MgCuAgSiSe4 in I-4 | HSE06 hybrid DFT | energy of formation: -0.66 eV/atom
NbCu3Se3Te in R3m | DD-RSH-CAM | computed band gap: 2.30 eV
ZrMnGaC in P-6m2 | PET-OMat-S (machine-learned potential) | bulk modulus: 134 GPa
Sc2CaTe4 in I422, with the lattice vectors of CaAl2Te4 | r2SCAN meta-GGA | computed band gap: 0.92 eV
Ca3NiMnO6 in R-3c | r2SCAN meta-GGA (remark: not the ground state) | extinction coefficient at 589 nm: 0.004 | refractive index at 193 nm: 2.010 | extinction coefficient at 193 nm: 0.869
Pb2Bi2O7 in Fd-3m | HSE06 hybrid DFT | computed smallest direct gap: 3.210 eV
FrLi3S2 in P-3m1 | vdW-DF2 (remark: without LO-TO splitting) | top optical phonon: 649 cm-1
Rh3Co2Ru3 in Pmm2, P = 5 GPa | BEEF-vdW | net moment: 0.40 μB/atom
SiS in Cmc21, uniaxial strain ∥ [100]: +1.5% | HSE06+D3(BJ) | energy relative to the unstrained cell: 2.643 meV/atom | uniaxial stress, positive in tension: 2.595 GPa
NiAgCu2Al6 in P3m1 | HSE03+SOC | density of states within about 0.2 eV of the Fermi level: 0.252 states/eV per atom
Pd6InSb in P4/mmm | TPSS | density of states within about 0.2 eV of the Fermi level: 0.333 states/eV per atom
FeBaS2O8 in P-3m1, uniaxial strain ∥ [0001]: +1.5% | DFT (PBEsol) | volume: 14.3 Å³/atom